Computed values

With rev-vdW-DF2, we obtain for the reaction RuCp2* → Ru(cyclo[CCHCHCHCH])(Cp)* + H* on Ru(10-15) precovered with 8.9 NH per nm² (surface cell area 1.69 nm²) (remark: this method missed its lab check on clean surfaces' barriers; any barrier to entering the layer is left out) a transition-state energy referenced to the vapour-phase reactant of -0.19 eV.